crystal & symmetry & case & functional & atomic p spin population ρp (PAW sphere) [electrons] \\
\hline
monoclinic ZrO2 & P21/c & Ga on Zr's site next to N on O's site, charge +3, spin 1/2, on the O site with 3 Zr at a mean 2.09 Å, about C1 symmetry, nucleus: N with 2 O at 1.29 to 1.35 Å, 1 Ga at 1.94 Å and 1 Zr at 2.79 Å, part of the defect and with the most spin & HSE06 & 0.377 \\